First-principles data

* gas-phase ion-pair process e⁻ + HOCO → CO⁺ + OH⁻ + e⁻, parent molecule: hydroxyformyl radical: CCSD(T)//ωB97X-D3(BJ) (remark: not checked against measurements) thermochemical threshold energy at 0 K 13.17 eV